a CaAgGa6(102) slab (P4/mmm) was studied in r2SCAN, where its electron work function equals 4.3 eV.

Within r2SCAN+rVV10, a Sn6S5(10-1) slab (C2/m) is found to have an electron work function of 3.7 eV.

a Ca4Nb25O40(001) slab (P2/m) was studied in r2SCAN, where its electron work function equals 4.4 eV.

Within r2SCAN, an YNi4Ge2(301) slab (P42/mnm) (no spin) is found to have an electron work function of 4.0 eV.

Within r2SCAN+rVV10, an Y4NCl5(100) slab (C2/m) is found to have an electron work function of 2.5 eV.

Within r2SCAN, a ZrNb2Pd9(116) slab (I4/mmm) is found to have an electron work function of 4.7 eV.

Within r2SCAN, a Hf2ZnC(010) slab (Cmcm) is found to have an electron work function of 4.7 eV.

Within r2SCAN+rVV10, the (111) surface of ZrZn (Pm-3m) is found to have an electron work function of 4.0 eV.

The (001) surface of CaZr2Ir2 (I4/mmm) was studied in r2SCAN, where its electron work function equals 3.0 eV.

a GdPt2Si2(112) slab (P4/nmm) was studied in r2SCAN+rVV10, where its electron work function equals 4.3 eV.

a Pd2InAs(100) slab (P21/c) was studied in r2SCAN, where its electron work function equals 4.9 eV.

a FePSe(100) slab (P21/c) (no spin) was studied in r2SCAN, where its electron work function equals 4.9 eV.